a-Ga-Zn-O (cation ratio Ga:Zn = 1:2), O atom (bonded to 1 Ga and 2 Zn; 3.54 Å from the defect) at interstitial H (charge -1; as a hydroxyl; nearest metals Zn at 2.5 Å, Ga at 2.5 Å, Zn at 2.6 Å, Ga at 2.7 Å and Zn at 2.8 Å)
functional: r²SCAN
remark: such values missed their lab check; a learned potential made the glass; it may ionize in a larger cell; metals trap two of the electrons, and in HSE06 such forms are almost never as stable as charge +1; the sign means little, as η is near 1
quadrupole coupling C_Q of ¹⁷O: 4.32 MHz
field-gradient asymmetry η: 0.98

amorphous In-Ga oxide (In:Ga = 3:1), O atom (neighbours Ga at 1.92 Å (which has 4 O), Ga at 2.00 Å (5 O), In at 2.32 Å (6 O), In at 2.34 Å (6 O); 2.5 Å from the defect) at an O vacancy (charge +2; the missing O was bonded to 3 In and 1 Ga; nearest metals In at 2.0 Å, In at 2.0 Å, Ga at 2.2 Å, In at 2.6 Å and Ga at 3.7 Å)
functional: HSE06 on r2SCAN geometries
remark: such values missed their lab check; a learned potential made the glass
quadrupole coupling C_Q of ¹⁷O: 2.77 MHz
field-gradient asymmetry η: 0.55

amorphous In-Ga oxide (In:Ga = 1:2), O atom (bonded to 3 Ga; 3.36 Å from the defect) at interstitial H (charge -1; as H on metal; nearest metals Ga at 1.7 Å, Ga at 1.9 Å, In at 3.3 Å, Ga at 3.4 Å and Ga at 3.4 Å)
functional: HSE06 on r2SCAN geometries
remark: such values missed their lab check; a learned potential made the glass; usually not the lowest form at this charge
quadrupole coupling C_Q of ¹⁷O: 6.99 MHz

amorphous phase of In-Ga-Zn-O with 1:3:2 cation stoichiometry, O atom (bonded to 2 Ga and 2 Zn; 2.61 Å from the defect) at an O vacancy holding two H (charge +2; as one H on metal and a hydroxyl; the missing O was bonded to 2 Ga and 2 Zn; nearest metals Zn at 1.5 Å, Ga at 1.9 Å, Zn at 2.2 Å, Ga at 2.3 Å and Ga at 3.3 Å)
functional: r²SCAN
remark: such values missed their lab check; a learned potential made the glass
quadrupole coupling C_Q of ¹⁷O: 1.78 MHz
field-gradient asymmetry η: 0.73